Simulation summary

formula & space group & theory & cross-section σ at the first nitrogen K-edge NEXAFS peak with a full 1s hole [Mb] & N K-edge first-peak energy with a full core hole [eV] & position of the first maximum in the first derivative of the full-core-hole N K-edge XAS spectrum [eV] & N K-edge XAS energy at maximum intensity, E_max (FCH) [eV] \\
\hline
(XeF2)(N2O4) & #2 & r2SCAN, with a whole hole & 6.583 & 403.39 & 402.9 & 403.4 \\